Compound	System	Theory	Remark	Stable defect charge at EF − EV = 0, with EV that of a-In2O3 [e]	q(EF = E_CBM), a-In2O3 [e]
interstitial O near the interface of amorphous HfO2 on amorphous In2O3	1.1 Å into the amorphous In2O3 from interface 2, bonded to 2 In + 1 O at charge +2, bonded to 1 Hf + 3 In at charge -2	HISS	one site in one model; shallow levels aren't counted; includes a wider rearrangement of the stack; the defect moves or rebonds away from this site; its depth differs with its charge	2	-2